Computed values

HfNb3B4 in Pmm2, #25
functional: DFT-r2SCAN
D(EF) with spin-orbit interaction: 0.23 per eV per atom
spin-orbit-corrected cohesive energy E_coh: 7.07 eV atom⁻¹

Cr2Ni3Pt3 in Pmmm
functional: DFT-r2SCAN
D(EF) with spin-orbit interaction: 1.15 per eV per atom
spin-orbit-corrected cohesive energy E_coh: 4.71 eV atom⁻¹

Ba2Ir2Sn2N in C2/m
functional: DFT-r2SCAN
D(EF) with spin-orbit interaction: 0.55 per eV per atom

Mg3CuAu2 in Cmmm, #65
functional: DFT-r2SCAN
D(EF) with spin-orbit interaction: 0.29 per eV per atom

Yb2Pd(BO3)2 in P-1, #2
functional: DFT-r2SCAN
D(EF) with spin-orbit interaction: 0.99 per eV per atom

Tb2Ni2Sn in Immm, #71
functional: DFT-r2SCAN
D(EF) with spin-orbit interaction: 0.63 per eV per atom

CaAu6 in C2/c
functional: DFT-r2SCAN
D(EF) with spin-orbit interaction: 0.30 per eV per atom

LiPu2F8 in C2/m, #12
functional: DFT-r2SCAN
D(EF) with spin-orbit interaction: 1.07 per eV per atom

Mg4Ga5Sn in P4/mmm
functional: DFT-r2SCAN
D(EF) with spin-orbit interaction: 0.36 per eV per atom

Y4Fe3IrSi4 in P-4m2, #115
functional: DFT-r2SCAN
D(EF) with spin-orbit interaction: 0.58 per eV per atom
spin-orbit-corrected cohesive energy E_coh: 5.26 eV atom⁻¹

La2Pt4Zn3Al in P-4m2
functional: DFT-r2SCAN
D(EF) with spin-orbit interaction: 0.48 per eV per atom
spin-orbit-corrected cohesive energy E_coh: 4.56 eV atom⁻¹

Ca2ScPt7P3 in I-4m2
functional: DFT-r2SCAN
D(EF) with spin-orbit interaction: 0.30 per eV per atom
spin-orbit-corrected cohesive energy E_coh: 5.30 eV atom⁻¹

ScHfPt4Ga2 in P-6m2
functional: DFT-r2SCAN
D(EF) with spin-orbit interaction: 0.46 per eV per atom

LaIrPdGe2 in I-4m2, #119
functional: DFT-r2SCAN
D(EF) with spin-orbit interaction: 0.84 per eV per atom

Sr14Al8Bi3 in R-3
functional: DFT-r2SCAN
D(EF) with spin-orbit interaction: 0.30 per eV per atom

Mg4HfTa3N8 in R-3m, #166
functional: DFT-r2SCAN
D(EF) with spin-orbit interaction: 0.22 per eV per atom
spin-orbit-corrected cohesive energy E_coh: 5.96 eV atom⁻¹